Si, Al_Si-Au_Si complex, charge +1, spin 1/2, about Cs symmetry, nucleus: Si with 3 Si at 2.34 to 2.36 Å and 1 Al at 2.42 Å, 6.13 Å from the atom with the most spin by r2SCAN on HSE06 geometries (remark: the isotropic part lacks core polarization) -> A_iso(²⁹Si) -19.5 MHz, anisotropic part b of the silicon-29 hyperfine interaction (where A∥ = a + 2b) -5.77 MHz
4H-SiC (P63mc), Cu on Si's site, 4H polytype, charge +1, spin 1, on the hexagonal site of Si, about C1 symmetry, nucleus: Si with 4 C at 1.88 to 1.89 Å, 1.88 Å from the atom with the most spin by PBEsol on HSE06 geometries (remark: the isotropic part lacks core polarization) -> A_iso(²⁹Si) 6.45 MHz, anisotropic part b of the silicon-29 hyperfine interaction (where A∥ = a + 2b) -0.29 MHz
beta-Si3N4 (#176), P_N, charge +1, spin 1/2, on the N site with 3 Si at a mean 1.73 Å, about C3h symmetry, nucleus: Si with 4 N at 1.72 to 1.74 Å, 3.97 Å from the atom with the most spin, mean of 6 alike by PBEsol on HSE06 geometries (remark: this charge is never the stable one; the isotropic part lacks core polarization) -> A_iso(²⁹Si) -0.56 MHz, anisotropic part b of the silicon-29 hyperfine interaction (where A∥ = a + 2b) -0.20 MHz
quartz (SiO2) (#154), Cu_Si, charge 0, spin 3/2, about C2 symmetry, nucleus: Si with 4 O at 1.61 to 1.63 Å, 3.11 Å from the atom with the most spin, mean of 2 alike, the lower in isotropic coupling's size of 2 such by DD-PBE0 on HSE06 geometries (remark: the isotropic part lacks core polarization) -> A_iso(²⁹Si) 0.98 MHz, anisotropic part b of the silicon-29 hyperfine interaction (where A∥ = a + 2b) -0.88 MHz